Q: What does ωB97M-V//ωB97X-D3(BJ) give for gas-phase cleavage of rearranged Co(SiH₃)(CO)⁺ into Co(CO) plus the SiH₃⁺ ion (remark: not checked against measurements; spin-contaminated)?
A: The dissociation energy at 0 K is 3.26 eV.

Q: What does ωB97M-V//ωB97X-D3(BJ) give for the gas-phase dissociation AsCl2(OiPr)⁻ → AsCl2⁻ + OiPr (remark: not checked against measurements; a ground state's spin is unsure)?
A: The dissociation energy at 0 K is 2.82 eV.

Q: What does ωB97M-V//ωB97X-D3(BJ) give for the gas-phase dissociation Co(CO)(NO)(NMe3)⁻ → Co(CO)(NMe3) + NO⁻ (remark: not checked against measurements; spin-contaminated)?
A: The dissociation energy at 0 K is 1.92 eV.